Calculated properties

At the r²SCAN+SOC level, free carriers (electrons) in β-TeI (remark: The undoped crystal's own electrons and holes change the coefficient by 10 μV/K or more up to 10¹⁹ per cm³ at 900 K, and the second set's often at heavier doping and lower temperature too. Those values hang on the gap, and on giving electrons and holes the same relaxation time. r2SCAN usually makes a gap too narrow. HSE06 gives these bands a gap of 1.11 eV) shows a Seebeck coefficient S at room temperature and doping concentration 1e+18 cm⁻³ of -509 μV K⁻¹, a Seebeck coefficient S at room temperature and doping concentration 1e+19 cm⁻³ of -310 μV K⁻¹, a Seebeck coefficient S at room temperature and doping concentration 1e+20 cm⁻³ of -120 μV K⁻¹ and a Seebeck coefficient S at room temperature and doping concentration 1e+21 cm⁻³ of -18 μV K⁻¹.